Computed values

At the PBE0-D3(BJ) on r2SCAN+rVV10 geometries level, the reaction Si-O + CH3OH → Si-OCH3 + H-O of one molecule with one Si-O bond in SiO2 in the amorphous state (minimum encountered when sampling such bonds) (remark: the same calculation in r2SCAN+rVV10 missed its lab check on reaction energies; a learned potential made the glass) shows a ΔE_r with respect to the isolated gas molecule and the empty glass host (exothermic if < 0) of -1.00 eV.

According to LAK on r2SCAN geometries, an O atom (bonded to 2 In and 1 Ga at 1.93 to 2.10 Å) in low-density a-InGaZnO4 (ρ = 4.75 g/cm³) (defect-free quenched configuration #3) (remark: such values missed their lab check; a learned potential made the glass) has a ¹⁷O quadrupole coupling constant (C_Q) of 5.04 MHz.

According to ωB97X-D3(BJ), gaseous WO2Br (name: bromodioxotungsten) has a ZPE of 0.183 eV.

According to rev-vdW-DF2, the reaction Ti(N(CH3)2)2(NH2)Cl* → Ti(N(CH3)2)2Cl* + NH2* on N/Ti-terminated TiN(100) has a d_TS(Ti-N), breaking bond of 3.36 angstrom, a magnitude of the TS imaginary frequency with the slab atoms held fixed of 135 cm-1, a net atomic Bader charges summed over the adsorbate in the transition state of -0.80 e and a zero-point vibrational energy correction to the forward reaction barrier of -0.06 eV.